Crystal & Space group & System & Method & Result \\
\hline
tetragonal Ti$_{4}$CoNi$_{5}$Sn$_{4}$ & No. 121 & double counting: fixed, kelvin: 600 & PBEsol+DMFT at 600 K with a fixed double counting & magnetic-ion character at the poorer band edge in DMFT, set to 0 if gapless or if a wide band determines the gap 0.0 % \\
monoclinic VO & No. 12 & double counting: following, kelvin: 600 & PBEsol+DMFT at 600 K & magnetic-ion character at the poorer band edge in DMFT, set to 0 if gapless or if a wide band determines the gap 0.0 % \\
tetragonal Mn$_{2}$Co$_{4}$SnSb & No. 123 & double counting: fixed, kelvin: 600 & PBEsol+DMFT at 600 K with a fixed double counting & magnetic-ion character at the poorer band edge in DMFT, set to 0 if gapless or if a wide band determines the gap 0.0 % \\
antiperovskite Co$_{3}$SnN & - & double counting: fixed, kelvin: 600 & PBEsol+DMFT at 600 K with a fixed double counting & magnetic-ion character at the poorer band edge in DMFT, set to 0 if gapless or if a wide band determines the gap 0.0 %; mean long-time local moment on cobalt in dynamical mean-field theory 0.4 Bohr magnetons \\
CoSeO3·H2O & P-1 & double counting: following, kelvin: 600 & PBEsol+DMFT at 600 K & magnetic-ion character at the poorer band edge in DMFT, set to 0 if gapless or if a wide band determines the gap 34 %; mean long-time local moment on cobalt in dynamical mean-field theory 2.9 Bohr magnetons \\
rhombohedral CoSiF$_{6}$ & No. 148 & double counting: following, kelvin: 1200 & PBEsol+DMFT at 1200 K & magnetic-ion character at the poorer band edge in DMFT, set to 0 if gapless or if a wide band determines the gap 97 % \\
B2 FeCo & Pm-3m & double counting: fixed, kelvin: 600 & PBEsol+DMFT at 600 K with a fixed double counting & magnetic-ion character at the poorer band edge in DMFT, set to 0 if gapless or if a wide band determines the gap 0.0 % \\
tetragonal Fe$_{3}$Pt & No. 127 & double counting: fixed, kelvin: 600 & PBEsol+DMFT at 600 K with a fixed double counting & magnetic-ion character at the poorer band edge in DMFT, set to 0 if gapless or if a wide band determines the gap 0.0 % \\
rhombohedral LuScFe$_{3}$Co & No. 160 & double counting: fixed, kelvin: 600 & PBEsol+DMFT at 600 K with a fixed double counting & magnetic-ion character at the poorer band edge in DMFT, set to 0 if gapless or if a wide band determines the gap 0.0 % \\
cubic Sc$_{2}$CoNi$_{3}$Sn$_{2}$ & No. 224 & double counting: fixed, kelvin: 600 & PBEsol+DMFT at 600 K with a fixed double counting & magnetic-ion character at the poorer band edge in DMFT, set to 0 if gapless or if a wide band determines the gap 0.0 % \\
monoclinic Sr$_{3}$CoO$_{4}$ & No. 15 & double counting: following, kelvin: 600 & PBEsol+DMFT at 600 K & magnetic-ion character at the poorer band edge in DMFT, set to 0 if gapless or if a wide band determines the gap 58 % \\
α-Cr$_{2}$O$_{3}$ & - & double counting: following, kelvin: 600 & PBEsol+DMFT at 600 K & magnetic-ion character at the poorer band edge in DMFT, set to 0 if gapless or if a wide band determines the gap 82 %; mean long-time local moment on chromium in dynamical mean-field theory 2.9 Bohr magnetons \\